{"formula": "hydroxylated m-HfO2(-111) with terminal and bridging OH coverages of 2.3 and 2.3 nm⁻²", "case": "P atom (bonded to 3 H, and to Hf of the surface) of intact adsorbed PH3, surface coverage 0.76 nm⁻²", "xc": "HSE06 ΔSCF on r²SCAN+rVV10 geometries", "remark": "not checked against measurements", "P 2p3/2 chemical shift referenced to the phosphorus atom bonded to 3 H in the free PH3 molecule [eV]": -0.61}
{"formula": "Si(100)-(2×1):H with H–Si–Si–H dimers", "case": "P atom (in Cl2P; bonded to 2 Cl, and to Si of the surface) of reacted PCl3 (split into Cl2P (on Si) and Cl (on Si)), surface coverage 0.85 nm⁻²", "xc": "r²SCAN ΔSCF on r²SCAN+rVV10 geometries", "remark": "not checked against measurements; other products may be lower; less sure, as electrons probably drifted into a level that the hole pulls down", "P 2p3/2 chemical shift referenced to the phosphorus atom bonded to 3 Cl in the free PCl3 molecule [eV]": -3.65, "final-state contribution to the P 2p3/2 core-level shift relative to P bonded to 3 Cl in gas-phase PCl3 [eV]": -2.21}
{"formula": "non-crystalline Al2O3 carrying 7.2 fluorine atoms per nm² of surface", "case": "P atom (bonded to 3 H, and to Al of the surface) of intact adsorbed PH3, surface coverage 0.90 nm⁻²", "xc": "HSE06 ΔSCF on r²SCAN+rVV10 geometries", "remark": "not checked against measurements; one small patch, and a learned potential made the glass; the surface is metastable, as it has a lower form", "P 2p3/2 chemical shift referenced to the phosphorus atom bonded to 3 H in the free PH3 molecule [eV]": 1.42}